Within r2SCAN ΔSCF, a Ga atom (neighbours O at 1.79, 1.88, 1.89 and 2.00 Å; nearest metal Ga at 3.01 Å) in a-In-Ga-O (cation ratio In:Ga = 1:5) (pristine, quenched model 4) (remark: not checked against measurements; a learned potential made the glass) is found to have a Ga 2p chemical shift in binding energy, referenced to the average of all Ga sites in the defect-free film of 0.02 eV.
Within PBEsol ΔSCF on r2SCAN geometries, the point defect Pt$_\text{Ga}$ in CuAu-type InGaAs$_{2}$ (In and Ga in alternate (001) planes (the real alloy is mostly random), charge -1, atom: Ga with 4 As at 2.43 to 2.49 Å, 4.3 Å from the defect) (remark: such values missed their lab check, which had only other elements; one k-point can split like atoms by about 0.3 eV) is found to have a Ga 2p BE shift vs. pristine crystal of -0.37 eV.
A Ga atom (with a share of the trapped electrons; neighbours O at 1.86, 1.87 and 1.99 Å; nearest metal In at 2.64 Å; 4.09 Å from the defect) at interstitial H (charge -1; as a hydroxyl; nearest metals In at 2.5 Å, Ga at 2.6 Å, In at 2.6 Å, In at 2.7 Å and In at 3.3 Å) in amorphous In-Ga oxide (In:Ga = 2:1) was studied in HSE06 ΔSCF on r2SCAN geometries (remark: not checked against measurements; a learned potential made the glass; metals trap two of the electrons, and in HSE06 such forms are almost never as stable as charge +1; without the cell's charged background, about 0.2 eV higher per unit of positive charge), where its Ga 2p chemical shift in binding energy, referenced to the average of all Ga sites in the defect-free film equals -0.91 eV.
A Ga atom (with a share of the trapped electrons; neighbours O at 1.85, 2.00 and 2.00 Å; nearest metal In at 2.67 Å; 3.93 Å from the defect) at interstitial H (charge -1; as a hydroxyl; nearest metals Zn at 2.5 Å, Zn at 2.6 Å, Zn at 2.6 Å, Zn at 2.6 Å and In at 2.7 Å) in amorphous In-Ga-Zn oxide (In:Ga:Zn = 1:1:2) was studied in HSE06 ΔSCF on r2SCAN geometries (remark: not checked against measurements; a learned potential made the glass; it may ionize in a larger cell; metals trap two of the electrons, and in HSE06 such forms are almost never as stable as charge +1; includes a lasting rearrangement of the glass; without the cell's charged background, about 0.2 eV higher per unit of positive charge), where its Ga 2p chemical shift in binding energy, referenced to the average of all Ga sites in the defect-free film equals -0.64 eV.
Within LAK ΔSCF on r2SCAN geometries, a Ga atom (with a share of the trapped electrons; neighbours O at 1.87, 1.89 and 2.07 Å; nearest metal Ga at 2.54 Å; 4.54 Å from the defect) at interstitial H (charge -1; as a hydroxyl; nearest metals Ga at 2.4 Å, Ga at 2.6 Å, Zn at 2.7 Å, Ga at 2.8 Å and Ga at 2.8 Å) in a-Ga-Zn-O (cation ratio Ga:Zn = 1:1) (remark: not checked against measurements; a learned potential made the glass; metals trap two of the electrons; without the cell's charged background, about 0.2 eV higher per unit of positive charge) is found to have a Ga 2p chemical shift in binding energy, referenced to the average of all Ga sites in the defect-free film of -0.31 eV.
N$_\text{O}$-S$_\text{O}$ in β-Ga$_{2}$O$_{3}$ in C2/m, #12 (charge +1, on the O site with 3 Ga at 1.84 to 1.94 Å, atom: Ga with 5 O at 1.88 to 2.19 Å and 1 S at 2.31 Å, 2.3 Å from the defect) was studied in HSE06 ΔSCF on r2SCAN geometries (remark: such values missed their lab check, which had only other elements), where its Ga 2p binding energy shift with respect to the corresponding site in the pristine bulk equals 0.54 eV and its ΔE$_{B}$(Ga 2p) relative to the perfect-crystal Ga site average equals 0.50 eV.
Within LAK ΔSCF on r2SCAN geometries, a Ga atom (neighbours O at 1.83, 1.87 and 1.88 Å; H at 1.60 Å; nearest metal Ga at 3.04 Å; 1.6 Å from the defect) at an O vacancy holding one H (charge -1; as H on metal; the missing O was bonded to 1 In, 1 Ga and 1 Zn; nearest metals Ga at 1.7 Å, In at 2.0 Å, Zn at 2.2 Å, Ga at 3.2 Å and Ga at 3.7 Å) in amorphous indium gallium zinc oxide with an atomic ratio of In:Ga:Zn = 1:4:1 (remark: not checked against measurements; a learned potential made the glass; metals trap two of the electrons, and in HSE06 such forms are almost never as stable as charge +1; without the cell's charged background, about 0.2 eV higher per unit of positive charge) is found to have a Ga 2p chemical shift in binding energy, referenced to the average of all Ga sites in the defect-free film of 0.22 eV.
A Ga atom (neighbours O at 1.80, 1.81 and 1.93 Å; H at 1.65 Å; nearest metal Ga at 3.01 Å; 1.65 Å from the defect) at an O vacancy holding one H (charge +1; as H on metal; the missing O was bonded to 1 In, 2 Ga and 1 Zn; nearest metals Ga at 1.8 Å, Zn at 2.2 Å, In at 2.4 Å, Ga at 3.1 Å and Zn at 3.5 Å) in amorphous indium gallium zinc oxide with an atomic ratio of In:Ga:Zn = 2:3:1 was studied in HSE06 ΔSCF on r2SCAN geometries (remark: not checked against measurements; a learned potential made the glass; includes a lasting rearrangement of the glass; without the cell's charged background, about 0.2 eV higher per unit of positive charge), where its Ga 2p chemical shift in binding energy, referenced to the average of all Ga sites in the defect-free film equals 0.10 eV.